| compound | space group | system | theory | remark | result |
|---|---|---|---|---|---|
| N | C2/m | at 1 GPa | r2SCAN+D3(BJ) | - | atomic volume 17 Å³ per atom |
| ordered Mg<sub>0.5</sub>Cd<sub>0.5</sub>Te<sub>0.375</sub>S<sub>0.125</sub>Se<sub>0.5</sub> | P1, No. 1 | - | PET-OMat-S (machine-learned potential) | - | lowest optical-branch frequency at the BZ center (negative for an imaginary mode) 25.05 1/cm |
| HgAuLa<sub>2</sub>Si<sub>2</sub> | P-6m2, No. 187 | - | SevenNet-0 (machine-learned potential) | - | atomic volume 25 Å³ per atom |
| CuBS<sub>2</sub> | P2<sub>1</sub>, No. 4 | under uniaxial strain of +1.5% in the [001] direction | DFT (PBEsol) | - | conduction-band effective mass 0.78 mₑ |
| IrCoV<sub>2</sub>Si<sub>2</sub> | P-4m2, No. 115 | - | PBE0 | - | calculated electronic band gap 1.8 eV |
| Ga4AlB3As8 | Pmm2 | - | r2SCAN meta-GGA | - | reciprocal of the direction-averaged inverse hole effective mass 0.177 mₑ |
| rhombohedral GaLaO<sub>3</sub> | R-3c, No. 167 | [0001], [1-100] shear strain component = +1.8% | WC | doubtful | reciprocal of the direction-averaged inverse hole effective mass 1.391 mₑ |
| In3GaN3Sb | Amm2 | - | MACE-MPA-0 (machine-learned potential) | - | atomic volume 19 Å³ per atom |